Computed values

With HSE06, we obtain for an O vacancy near the interface of amorphous SiO2 on β-Ga2O3(-201) (2.9 Å into the β-Ga2O3 from interface 1, at a site bonded to 4 Ga) (remark: one site in one model; a metastable level; not converged with the cell's size; this method missed its lab check) a (-1/-2) charge transition level above the a-SiO2 VBM of 4.04 eV and an energy from the -1/-2 transition level up to the amorphous SiO2 CBM of 3.43 eV.
Calculations on O_i in the interfacial region of SiO2 on Si(001) (0.4 Å into the Si from interface 1, bonded to 2 Si at charge +2, bonded to 2 Si at charge -2) with HSE06 (remark: one site in one model; one charge is only metastable; includes a wider rearrangement of the stack; its rebonding leaves an atom further out short of a bond; the defect moves or rebonds away from this site; this method missed its lab check) yield a (0/-2) charge transition level above the a-SiO2 VBM of 5.89 eV and an energy from the 0/-2 transition level up to the amorphous SiO2 CBM of 1.58 eV.
Calculations on Ta on Hf's site near the interface of monoclinic HfO2(001) on amorphous SiO2 (1.0 Å into the monoclinic HfO2 from interface 2, at a site bonded to 7 O) with HSE06 (remark: one site in one model; this method missed its lab check) yield a (0/-1) charge transition level above the a-SiO2 VBM of 6.29 eV and an energy from the 0/-1 transition level up to the amorphous SiO2 CBM of 1.18 eV.